First-principles data

According to LAK, orthorhombic Ge2Pd3PtSi2 (Cmc21, #36) (remark: doubtful: it includes the strain energy of another functional's geometry) has an E_mix (ref. PtPd3Si4 and PtPd3Ge4, both Cmc21) of 13.43 meV per atom.